Simulation summary

| compound | symmetry | functional | result |
|---|---|---|---|
| Hf₃Ni₄Bi₂Sb₂ (hafnium nickel bismuth antimonide) | I4̄2m | r²SCAN | rms displacement at 298 K (Sb, c) 0.076 Å; rms displacement at 298 K (Sb, perpendicular to c) 0.063 Å |
| BiPdSbO₆ | P312 | r²SCAN | rms displacement at 298 K (O, c) 0.091 Å; rms displacement at 298 K (O, perpendicular to c) 0.083 Å |
| AgZn₂GaTe₄ (silver zinc gallium telluride) | I4̄2m | r2SCAN+rVV10 | rms displacement at 298 K (Ag, c) 0.153 Å; rms displacement at 298 K (Ag, perpendicular to c) 0.151 Å; rms displacement at 298 K (Zn, c) 0.131 Å; rms displacement at 298 K (Zn, perpendicular to c) 0.130 Å; rms displacement at 298 K (Ga, c) 0.109 Å; rms displacement at 298 K (Ga, perpendicular to c) 0.116 Å |
| K₅CuPoO₂ | P4/mmm | r2SCAN+rVV10 | rms displacement at 298 K (O, c) 0.116 Å; rms displacement at 298 K (O, perpendicular to c) 0.137 Å |
| Bi₂O₂(SO₄) | C2/c | r²SCAN | rms displacement at 298 K (O, a) 0.117 Å; rms displacement at 298 K (O, b) 0.111 Å; rms displacement at 298 K (O, c) 0.101 Å |
| BaGe (barium germanide) | Cmcm | r²SCAN | rms displacement at 298 K (Ba, a) 0.107 Å; rms displacement at 298 K (Ba, b) 0.114 Å; rms displacement at 298 K (Ba, c) 0.108 Å; rms displacement at 298 K (Ge, a) 0.113 Å; rms displacement at 298 K (Ge, b) 0.112 Å; rms displacement at 298 K (Ge, c) 0.103 Å |
| Sr3CaCu2O6 | Cm | r²SCAN | rms displacement at 298 K (Cu, a) 0.064 Å; rms displacement at 298 K (Cu, b) 0.061 Å; rms displacement at 298 K (Cu, c) 0.082 Å; rms displacement at 298 K (O, a) 0.076 Å; rms displacement at 298 K (O, b) 0.079 Å; rms displacement at 298 K (O, c) 0.097 Å |
| NbO(AsO₄) | P4/n | r²SCAN | rms displacement at 298 K (Nb, c) 0.064 Å; rms displacement at 298 K (Nb, perpendicular to c) 0.065 Å; rms displacement at 298 K (As, c) 0.079 Å; rms displacement at 298 K (As, perpendicular to c) 0.063 Å; rms displacement at 298 K (O, c) 0.096 Å; rms displacement at 298 K (O, perpendicular to c) 0.092 Å |